DFT results

formula  system  theory  remark  result
N_O near the a-Al$_{2}$O$_{3}$/a-InGaZnO$_{4}$ interface  z = 2.5 Å into amorphous InGaZnO$_{4}$, with z = 0 at interface 1  r²SCAN  one site in one model; a metastable level in HSE06; the glass itself may hold the carrier; includes a wider rearrangement of the stack; the same calculation in HSE06 missed its lab check  thermodynamic charge-state transition energy (+5/+4) measured from the valence band top of amorphous InGaZnO$_{4}$ 1.30 eV
In on Si's site near the interface of amorphous SiO2 on amorphous InGaZnO4  2.1 Å into the amorphous SiO2 from interface 1, at a site bonded to 4 O  TASK  one site in one model; a metastable level in HSE06; includes a wider rearrangement of the stack; involves a charge at which the stack's own anions bond to each other; not converged with the cell's size; its depth differs with its charge; the same calculation in HSE06 missed its lab check  thermodynamic charge-state transition energy (+1/0) measured from the valence band top of amorphous InGaZnO$_{4}$ 0.11 eV